Calculated properties

We ran LAK on r2SCAN geometries on Zn2SnO4 (P4122) with 12.5% of the Sn sites occupied by Sb (1.5×10²¹ cm⁻³) (neutral dopants arranged periodically, fixed undoped r2SCAN cell, without spin-orbit interaction) (remark: not checked against measurements) and found that its electron Fermi energy (EF − Ec) from the unperturbed host band structure at the same carrier concentration is 1.361 eV and its DOS at the Fermi level in the rigid-band approximation (undoped host, same electron density) is 2.2e+21 per eV per cm³.
We ran r2SCAN+rVV10 on PH3 adsorbate on Ge(110) with a complete Ge–H termination layer (molecularly adsorbed at 0.74 per nm²) (remark: not checked against measurements) and found that its adsorption energy (negative if bound) is -0.15 eV.
We ran r2SCAN-D4//ωB97X-D3(BJ) on gaseous Se(tBu)2 (name: bis(tert-butyl)selenium) (remark: this method's mean absolute error is over its lab check's limit) and found that its ionisation energy (vertical) is 7.65 eV.
When the ligand transfer O* + Hacac → O-H* + acac*, which hands acac to a top Ni atom (originally bonded to 5 O) on clean (100) surface of NiO (1.38 nm² supercell) is calculated with r2SCAN+rVV10 (remark: not checked against measurements; no saddle was found; the barrier from the intact adsorbed state is unknown), the ΔE‡ relative to the initial state is 0.00 eV.
We ran ωB97M-V/C-PCM//B3LYP-D4 on aqueous Si–O hydrolysis (cluster: Si(OSiH3)(OH)F-OSiH3, model for: SiO2, reagent: H2O, assisting species: NH3) (associative pathway, 3 additional explicit waters, etchant concentration 1 mol/L) (remark: this method missed its lab check; the change with temperature is unreliable) and found that its log10 k (Eyring, per bond, k in s⁻¹, 80 °C, 1 M etchant) is 3.1.
We ran PBE0-D3(BJ) on r2SCAN+rVV10 geometries on the reaction Si-O + HF → Si-F + H-O of one molecule with one Si-O bond in glassy CaMgSi2O6 (for one representative 1.65 Å Si–O bond, attacked Si coordinated by 4 O, leaving O by 2 Si, Si–O–Si angle 121°) (remark: not checked against measurements; a learned potential made the glass; other bonds change too; the search is unsure in glasses with a metal) and found that its energy of the pre-reaction complex relative to the gas-phase molecule and the bare glass is -0.70 eV.
When Si3Ge (P-4m2) with a substitutional Ga concentration of 1.9×10²⁰/cm³ (1.56% of Ge lattice sites) (atomically ordered alloy, neutral dopants on a regular lattice, r2SCAN cell of the dopant-free crystal, SOC off) is calculated with TASK on r2SCAN geometries (remark: not checked against measurements), the EV − EF is 0.130 eV and the EC − EF is 0.857 eV.
When the etch step (*Ge)(*Si)(*SiCl)GeCl + H(g) → (*Si)(*SiCl)GeHCl + *Ge• (H• breaking the Ge-Ge back bond) on Si0.5Ge0.5(100)-(2×1), with one Cl on each dimer atom (at a site with one Ge that starts bonded to Cl at 2.16, Si at 2.40, Si at 2.47 and Ge at 2.44 Å, whose 2.44 Å bond breaks, 1.22 nm² cell) is calculated with RPBE//r2SCAN+rVV10 (remark: not checked against measurements; one random arrangement of the alloy), the energy of the product state with respect to the non-interacting reactants is -0.65 eV.
We ran HSE06 on Pt on the Hf site in hafnium zirconate [No. 7] (polar orthorhombic phase, Hf and Zr in alternate (001) planes, charge -3, spin 1/2, about C1 symmetry, nucleus: Zr with 7 O at 2.02 to 2.33 Å and 1 Pt at 2.77 Å, 2.77 Å from the atom with the most spin) (remark: not checked against measurements; this charge is never the stable one) and found that its e²qQ/h (⁹¹Zr) is -34.7 MHz and its asymmetry parameter of the electric-field-gradient (EFG) tensor is 0.39.
We ran HSE06 on Al on the Ga site next to Li on the Ga site in monoclinic gallia (charge 0, spin 1, on the Ga site with 4 O at a mean 1.84 Å and the Ga site with 6 O at a mean 2.00 Å, about C1 symmetry, nucleus: O with 3 Ga at 1.85 to 2.00 Å, 2.49 Å from the atom with the most spin) and found that its smallest-magnitude principal value of the ¹⁷O hyperfine tensor is -5.12 MHz, its ¹⁷O HFC principal value Aii (second largest in magnitude) is -5.22 MHz, its largest-magnitude principal value of the ¹⁷O hyperfine tensor is -39.0 MHz and its A_iso^core(¹⁷O) is 9.52 MHz.
When the reaction O-H* + SiH3(NiPr2) → O-SiH3* + HNiPr2 (first ligand exchange) on hydroxylated rutile SnO2(110) with 4.7 terminal OH and 4.7 μ-OH per nm² (1.29 nm² supercell) is calculated with r2SCAN+rVV10 (remark: this method missed its lab check on barriers; a higher saddle may lie on the way; a lower path may exist; other bonds change too; sensitive to the slab's thickness), the transition-state energy relative to the adsorbed state is 0.17 eV, the transition-state energy relative to the separated reactants is -0.46 eV and the effective energy barrier including the desorption step (largest climb from any state to any later state) is 0.17 eV.
We ran HSE06 on B on the C site next to Ge on the Si site in 4H-carborundum (4H polytype, charge +1, spin 1, on the hexagonal site of Si and the quasi-cubic site of C, about C1 symmetry, nucleus: B with 3 Si at 1.93 to 2.00 Å and 1 Ge at 2.04 Å, part of the defect and with the most spin) (remark: the ground state is unsure; in a test radical the isotropic part was over 25% off the all-electron value) and found that its A(¹¹B) principal value (smallest in magnitude) is -12.5 MHz, its principal ¹¹B hyperfine coupling constant with the second-largest absolute value is 16.3 MHz, its ¹¹B principal hyperfine component Azz (largest in magnitude) is 19.6 MHz and its part of the ¹¹B hyperfine constant a_iso due to core-electron spin polarization is -26.8 MHz.
We ran PBEsol on HSE06 geometries on Re on C's site in C [Fd-3m] (charge 0, spin 1/2, about D2d symmetry, nucleus: C with 4 C at 1.51 to 1.56 Å, 2.6 Å from the atom with the most spin, mean of 8 alike) and found that its isotropic ¹³C hyperfine coupling constant is 11.1 MHz, its b(¹³C) (where A∥ = a + 2b) is 1.43 MHz and its spin-up minus spin-down electron count in the atom's Voronoi cell is 0.009 electrons.
When the aqueous-phase reaction of F⁻ with SiH(SiH3)2-SiH3 (Si cluster model) that breaks the Si-Si bond (associative pathway, 4 additional explicit waters, etchant concentration 1 mol/L) is calculated with ωB97M-V/SMD//B3LYP-D4 (remark: this method missed its lab check), the largest free energy barrier at 25 °C measured from the reactants or any preceding minimum is 105.6 kJ mol⁻¹, the log10 k (Eyring, per bond, k in s⁻¹, 25 °C, 1 M etchant) is -5.7 and the base-10 logarithm of the second-order rate constant per bond in L/(mol·s) from the Eyring equation at 25 °C and infinite dilution is -5.7.
We ran HSE06 ΔSCF on r2SCAN+rVV10 geometries on an N atom (in C6H18N3Zr; bonded to 2 C and Zr; one of 2 alike) of reacted Zr(NMe2)4 (split into C6H18FN3Zr (with F from the slab, on O and Si) and C2H6N (on Si)) on α-cristobalite SiO2(101) with 4.9 F per nm² (coverage 0.61 per nm²) (remark: not checked against measurements; other products may be lower) and found that its N 1s BE shift vs. N bonded to 2 C and Zr in TDMAZ vapor is 1.32 eV.
When F on the O site next to Zr on the Al site in alpha-aluminium oxide (lowest-energy structure taken separately for each charge) is calculated with DD-r2SCAN (remark: the spin is unsure; not checked against measurements), the (0/+) charge transition level above the VBM is 7.81 eV, the pressure derivative of the (+1/0) level position above the valence-band maximum is 18 meV/GPa and the rate of change with pressure of EC − ET for the (+1/0) level is 32 meV/GPa.
We ran PBEsol on randomly distributed W_Zr substitutional defects in zirconium(III) nitride [No. 225] (6% of Zr sites, equivalent to 2.9 per 100 total lattice sites) and found that its DOS at EF is 0.32 states/(eV atom).
We ran TASK on r2SCAN geometries on heavily doped SiGe (F-43m) with 1.56% substitution of Ge by V ([V] = 3.7×10²⁰ cm⁻³) (atomically ordered alloy, neutral dopants on a regular lattice, r2SCAN cell of the dopant-free crystal, SOC off) (remark: not checked against measurements) and found that its EV − EF is 0.155 eV and its EC − EF is 1.316 eV.
We ran transition-state theory with Eckart tunneling on ωB97M-V//ωB97X-D3(BJ) on the gas-phase abstraction Sc(Me-amd)3 + OH → Sc(CH3NC(CH2)NCH3)(Me-amd)2 + H2O (Me-amd: N,N'-dimethylacetamidinate) (remark: not checked against measurements; overstated, as the saddle lies below the reactants) and found that its base-10 logarithm of the high-pressure-limit probability of reaction per collision at 100 °C is -3.3, its base-10 logarithm of the high-pressure-limit probability of reaction per collision at 200 °C is -3.7, its base-10 logarithm of the high-pressure-limit probability of reaction per collision at 300 °C is -3.9 and its base-10 logarithm of the high-pressure-limit probability of reaction per collision at 400 °C is -4.0.
When a near-interface Se vacancy with one extra F atom in the a-Al2O3/1L WSe2 stack (1.6 Å inside the WSe2 monolayer, measured from interface 1) is calculated with r2SCAN+rVV10 (remark: one site in one model; a metastable level in HSE06; the same calculation in HSE06 missed its lab check), the (+1/0) charge transition level above the VBM of monolayer WSe2 is 0.71 eV.
When the first-order saddle point on the gas-phase protolysis pathway from SiCl4 + CH3SH to SiCl3SCH3 + HCl (reaction path with spin multiplicity 1) is calculated with ωB97X-D3(BJ), the breaking Si–Cl bond length is 2.60 Å, the Si-Cl Mayer bond order (breaking bond) is 0.52, the breaking H–S bond length is 1.48 Å, the H-S Mayer bond order (breaking bond) is 0.64, the incipient Si–S bond distance is 2.23 Å and the Mayer bond order of the forming Si-S bond is 0.89.
When the B self-interstitial in zincblende boron nitride (total spin moment of 0 μB in the +1 charge state and 1 μB in the 0 charge state, with a metastable structure in the +1 charge state) is calculated with HSE06 (remark: one vibration describes it poorly; such values missed their lab check), the SHR in charge state +1, from the geometry of charge state 0 is 9.9, the effective phonon energy ħΩ in charge state +1, along the +1/0 configuration coordinate is 96 meV, the SHR in charge state 0, from the geometry of charge state +1 is 23 and the effective phonon energy ħΩ in charge state 0, along the +1/0 configuration coordinate is 102 meV.
When the reaction SiH3CH3* → CH3* + SiH3* on Si-terminated CoSi2(111) precovered with 3.4 (EtCp) per nm² (supercell area of 1.49 nm²) is calculated with rev-vdW-DF2 (remark: this method missed its lab check on clean surfaces' barriers; the layer has a lower arrangement that the search missed; only an estimate, as no saddle converged), the Ea from the adsorbed reactant is 3.25 eV and the TS energy vs. gas-phase reactant is 2.93 eV.
When the reaction N-H* + SiMe2(OMe)2 → N-SiMe2(OMe)* + MeOH (first ligand exchange) on β-Si3N4(0001) with 6.0 NH2 and 6.0 NH per nm² (1.50 nm² cell) is calculated with HSE06-D3(BJ)//r2SCAN+rVV10 with a CCSD(T) cluster correction (remark: r2SCAN+rVV10 missed its lab check on barriers; a higher saddle may lie on the way), the transition-state energy above the adsorbed reactants is 1.32 eV, the transition-state energy relative to the separated reactants is 0.73 eV, the Ea,rev (from adsorbed products) is 1.14 eV and the overall Ea (max. rise from any state to a later state, incl. desorption) is 1.32 eV.
When the gas-phase reaction CpTa(CO)4 + HCOOH → Ta(HCOO)(CO)4 + C5H6 is calculated with PW6B95-D3(BJ)//ωB97X-D3(BJ) (remark: the same calculation in ωB97M-V missed its lab check on transition metals' reaction enthalpies), the heat of reaction ΔH at 298 K is 90.5 kJ mol⁻¹.
When Ta on the Ti site in rutile titanium(IV) oxide (q = +1) is calculated with r2SCAN (remark: such values missed their lab check), the initial-state EB(defective) − EB(pristine) for O 1s, averaged over 6 atoms 2.0 Å from the defect center is 0.07 eV, the initial-state EB(defective) − EB(pristine) for O 1s, averaged over 6 atoms 3.5 Å from the defect center is -0.06 eV, the initial-state shift in O 1s core-electron binding energy (ΔCEBE) from its perfect-crystal value, for a single atom 3.6 Å from the defect center is -0.05 eV and the initial-state EB(defective) − EB(pristine) for O 1s, averaged over 3 atoms 4.6 Å from the defect center is 0.07 eV.
We ran r2SCAN on a Zn atom (bonded to 4 O; 3.82 Å from the defect) at an O vacancy with one H 2.4 Å away (charge -1; as H on metal; the missing O was bonded to 1 In, 1 Ga and 2 Zn; the metals nearest to the vacant site are Zn at 1.5 Å, Zn at 1.6 Å, In at 2.0 Å, Ga at 3.0 Å and Ga at 3.6 Å) in amorphous InGaZnO_x (In/Ga/Zn molar ratio 1/1/2) (remark: not checked against measurements; a learned potential made the glass; it may ionize in a larger cell; metals trap two of the electrons, and in HSE06 such forms are almost never as stable as charge +1; includes a lasting rearrangement of the glass; without the cell's charged background, about 0.2 eV higher per unit of positive charge; with the core hole its sign may differ) and found that its initial-state zinc 1s core-electron binding energy minus its mean value in the film without defects is 0.10 eV and its change in the atom's initial-state Zn 1s binding energy on introducing the defect is -0.69 eV.
When the breaking of the Ti-O bond in a cluster model of TiO2, Ti(OH)2F-OTi(OH)3, on reaction with HCl in the aqueous phase (1 M preassembled etchant plus 3 more explicit water molecules, initial binding of the incoming ligand at the metal, not the lowest channel identified) is calculated with r2SCAN-D4/SMD//B3LYP-D4 (remark: this method missed its lab check; the metal has fewer neighbors than in many solids, so may react far more easily than its film; the metal may hold too few waters; ωB97M-V's barriers on metals are below measured ones; forms with a further bridge, which can be much lower, were left out), the largest free energy barrier at 25 °C measured from the reactants or any preceding minimum is 53.7 kJ mol⁻¹.
We ran LAK on r2SCAN geometries on a Zn atom (bonded to 4 O; to 5 O without the defect; 2.95 Å from the defect) at interstitial H (charge -1; as H on metal; nearest metals Zn at 1.7 Å, In at 1.9 Å, In at 2.8 Å, Zn at 2.8 Å and Zn at 2.9 Å) in amorphous In-Zn mixed oxide with a molar In-to-Zn ratio of 1:5 (remark: such values missed their lab check; a learned potential made the glass; usually not the lowest form at this charge) and found that its nuclear quadrupole coupling constant C_Q of ⁶⁷Zn is 19.0 MHz.
When Zr on Mg's site in MgO [Fm-3m] (charge 0, spin 1, about D4h symmetry, nucleus: O with 5 Mg at 1.98 to 2.12 Å and 1 Zr at 2.28 Å, 2.28 Å from the atom with the most spin, mean of 2 alike) is calculated with HSE06, the isotropic hyperfine parameter a for ¹⁷O is -0.13 MHz, the ¹⁷O anisotropic hfi parameter (A∥ − a)/2 is 3.28 MHz, the nuclear quadrupole coupling constant of ¹⁷O is -0.13 MHz, the asymmetry parameter of the electric-field-gradient (EFG) tensor is 0.00, the spin-up minus spin-down electron count in the atom's Voronoi cell is 0.105 electrons and the PAW-sphere p spin population of the atom is 0.033 electrons.
When a C atom (bonded to H, 2 C and Co; one of 5 alike) of intact adsorbed CoCp(CO)2 on clean (110) surface of GaAs (surface coverage 0.74 nm⁻²) is calculated with HSE06 ΔSCF on r2SCAN+rVV10 geometries (remark: not checked against measurements; less sure, as electrons probably drifted into a level that the hole pulls down), the core-level C 1s binding-energy shift (relative to C bonded to H, 2 C and Co in gaseous CoCp(CO)2) is -0.30 eV.
We ran r2SCAN on diffusion of a vacant O site along the (100) twin boundary in ZrO2 of monoclinic structure (in the 0 charge state) (remark: this method missed its lab check; a carrier is delocalized, so it depends on the cell's size) and found that its migration barrier along [010] is 2.72 eV.